Computed values

monoclinic gallium oxide, Ti incorporated on the Ga sublattice neighboring an O interstitial, energetically preferred configuration in each charge state by DD-r²SCAN (remark: not checked against measurements) => ΔV_rel (q = -1, EF = EV) 12.1 Å^3, relaxation volume of the defect with charge -1, electron chemical potential at the CBM 4.9 Å^3, strain derivative of the defect formation energy, dE_f/dε, for biaxial tension in the (001) plane, q = -1, EF at the VBM -226 meV/%, dE_f/dε (uniaxial stress ∥ [100], tensile ε > 0, q = -1, EF = E_VBM) -25 meV/%
c-silicon, Co on a lattice site, energetically preferred configuration in each charge state by HSE06 => V_rel (q = 0) -2.6 Å^3, biaxial strain coefficient of the defect formation energy ((001) plane, tensile positive), lowest value over all orientations, charge state 0 -29 meV/%, max. slope of formation energy vs. (001) biaxial tensile strain across orientational variants of the defect, charge 0 117 meV/%, dE_f/dε for uniaxial stress ∥ [110] (ε > 0 in tension, q = 0, min. over orientations) -13 meV/%, rate of change of the formation energy with uniaxial-stress tensile strain along [110], q = 0, highest value over orientations 55 meV/%
monoclinic hafnium oxide (space group P21/c, monoclinic), Mg incorporated on the Hf sublattice neighboring an interstitial H atom, energetically preferred configuration in each charge state by r2SCAN (remark: the pair may not be bound; not checked against measurements) => ΔV_rel (q = -3, EF = EV) 8.8 Å^3, relaxation volume of the defect with charge -3, electron chemical potential at the CBM 6.1 Å^3, strain derivative of the defect formation energy, dE_f/dε, for biaxial tension in the (001) plane, q = -3, EF at the VBM -148 meV/%, dE_f/dε (uniaxial stress ∥ [100], tensile ε > 0, q = -3, EF = E_VBM) -194 meV/%
wurtzite zinc oxide, Ru incorporated on the Zn sublattice, energetically preferred configuration in each charge state by HSE06 (remark: not checked against measurements) => ΔV_rel (q = +1, EF = EV) 8.0 Å^3, relaxation volume of the defect with charge +1, electron chemical potential at the CBM 10.5 Å^3, strain derivative of the defect formation energy, dE_f/dε, for biaxial tension in the (001) plane, q = +1, EF at the VBM -92 meV/%, dE_f/dε (uniaxial stress ∥ [100], tensile ε > 0, q = +1, EF = E_VBM) -26 meV/%
W (space group Im-3m), Mo on W's site by PBEsol (remark: this method missed its lab check) => trace of the relaxation volume tensor -0.3 Å^3, formation energy sensitivity to equibiaxial tensile strain in the (110) plane, ∂E_form/∂ε 8 meV/%, strain derivative of the defect formation energy under uniaxial tension along [100] 3 meV/%
fcc iridium, vacancy, in the lowest-energy configuration along its migration path by r2SCAN (remark: the same calculation in PBEsol missed its lab check) => trace of the relaxation volume tensor -5.4 Å^3
A-lanthanum oxide, Zn incorporated on the La sublattice, energetically preferred configuration in each charge state by HSE06 (remark: not checked against measurements) => ΔV_rel (q = -1, EF = EV) -1.0 Å^3, relaxation volume of the defect with charge -1, electron chemical potential at the CBM -1.8 Å^3, strain derivative of the defect formation energy, dE_f/dε, for biaxial tension in the (001) plane, q = -1, EF at the VBM 100 meV/%, dE_f/dε (uniaxial stress ∥ [100], tensile ε > 0, q = -1, EF = E_VBM) 17 meV/%
zinc blende Si0.5Ge0.5, Pt incorporated on the Si sublattice, atomically ordered alloy, global-minimum geometry for each charge state q by DD-r²SCAN (remark: the same atoms are lower as another defect; the spin is unsure; not checked against measurements) => V_rel (q = 0) 0.9 Å^3, biaxial strain coefficient of the defect formation energy ((001) plane, tensile positive), lowest value over all orientations, charge state 0 -81 meV/%, max. slope of formation energy vs. (001) biaxial tensile strain across orientational variants of the defect, charge 0 144 meV/%, dE_f/dε for uniaxial stress ∥ [110] (ε > 0 in tension, q = 0, min. over orientations) -39 meV/%, rate of change of the formation energy with uniaxial-stress tensile strain along [110], q = 0, highest value over orientations 69 meV/%